DFT results

Compound; Symmetry; Theory; Density [g/cm³]; Mean distance to the nearest neighbour [Å]; Lattice constant a [Å]; Mean distance from the Al site to its 4 nearest neighbours [Å]
LiAlCo4Se8; F-43m; PBEsol; 5.881; 2.365; 10.06; 2.430